* TmLuO3 (R32): DFT-PBEsol volume 13 Å³/atom
* Ca2PdPt2Be (Cmcm): DFT-r2SCAN volume 17 Å³/atom